DFT results

[HSE06 ΔSCF on r2SCAN+rVV10 geometries] hydroxylated monoclinic HfO2(-111) surface (2.3 terminal OH/nm², 2.3 bridging OH/nm²), surface Hf atom (bonded to 6 O, and to N of the adsorbate; 1.8 Å below the adsorbate-free surface's top heavy atom) beside the adsorbed product of the step O-Zr(C5H5)(NMe2)2* + H2O → O-Zr(C5H5)(NMe2)(OH)* + HNMe2 (earlier: ZrCp(NMe2)3 binds at O-H and loses NMe2 as HNMe2), at a coverage of 0.76/nm² (remark: its lab check passed, but had no case like this; the product may have lower forms; less sure for a transition metal in a compound): hafnium 4f7/2 core-electron binding energy shift (ΔCEBE) from the same level in the substrate = 0.04 eV